Simulation summary

gas-phase ion-pair formation e⁻ + AsH2(NMe2) → AsH2⁻ + NMe2⁺ + e⁻ by B2GP-PLYP-D3(BJ)//ωB97X-D3(BJ) (remark: not checked against measurements; a ground state's spin is unsure; the ion is taken intact, though it has a lower isomer) => thermochemical threshold Eth(0 K) 9.97 eV
gas-phase negative-ion formation process BI + e⁻ → I + B⁻ by r2SCAN-D4//ωB97X-D3(BJ) (remark: not checked against measurements) => thermochemical threshold Eth(0 K) 2.90 eV
GeCl⁺ + OH + 2e⁻ channel in electron ionization of gas-phase GeCl(OH) by ωB97M-V//ωB97X-D3(BJ) (remark: not checked against measurements) => thermochemical threshold Eth(0 K) 11.75 eV
gas-phase dissociative electron attachment e⁻ + GaMe3(CO) → GaMe2(CO) + CH3⁻ by r2SCAN-D4//ωB97X-D3(BJ) (remark: not checked against measurements) => thermochemical threshold Eth(0 K) 2.62 eV
gas-phase electron-impact dissociative ionization e + CF2ICF2I → CF2I⁺ + CF2I + 2e, parent molecule: tetrafluoro-1,2-diiodoethane by B2GP-PLYP-D3(BJ)//ωB97X-D3(BJ) (remark: this method's mean absolute error is over its lab check's limit) => thermochemical threshold Eth(0 K) 11.64 eV
gas-phase dissociative electron attachment e⁻ + SiH2(iPr) → SiH(iPr) + H⁻ by CCSD(T)//ωB97X-D3(BJ) (remark: not checked against measurements) => thermochemical threshold Eth(0 K) 2.16 eV
electron-attachment-induced fragmentation of vapor-phase TaCl2I into TaCl2⁻ and neutral I by ωB97M-V//ωB97X-D3(BJ) (remark: not checked against measurements; a ground state's spin is unsure) => thermochemical threshold Eth(0 K) 1.58 eV
gas-phase dissociative ionization e⁻ + SnH2(OMe) → SnH(OMe) + H⁺ + 2 e⁻ by ωB97M-V//ωB97X-D3(BJ) (remark: not checked against measurements) => thermochemical threshold Eth(0 K) 14.94 eV
dissociative electron ionisation of an isolated NbF4Cl molecule into NbF4⁺, atomic chlorine and 2 outgoing electrons by ωB97M-V//ωB97X-D3(BJ) (remark: not checked against measurements) => thermochemical threshold Eth(0 K) 11.78 eV
electron-attachment-induced fragmentation of vapor-phase WSF2 into WF2⁻ and neutral S by B2GP-PLYP-D3(BJ)//ωB97X-D3(BJ) (remark: not checked against measurements; a ground state's spin is unsure) => thermochemical threshold Eth(0 K) 4.52 eV
the gas-phase dissociative ionization e⁻ + MoCl4(NMe2) → MoCl4 + NMe2⁺ + 2 e⁻ by B2GP-PLYP-D3(BJ)//ωB97X-D3(BJ) (remark: not checked against measurements; spin-contaminated; a ground state's spin is unsure; the ion is taken intact, though it has a lower isomer) => thermochemical threshold Eth(0 K) 10.69 eV
F⁻ + PdF3⁺ ion-pair channel of gas-phase PdF4 under electron impact by PBE0-D3(BJ)//ωB97X-D3(BJ) (remark: not checked against measurements; a ground state's spin is unsure) => thermochemical threshold Eth(0 K) 10.93 eV